Computed values

[GGA-PBEsol] (11-20) rhombohedral NiAgCu2 surface (R3m, rhombohedral), 3.9 Å film: net magnetic moment = 0.1 μB per atom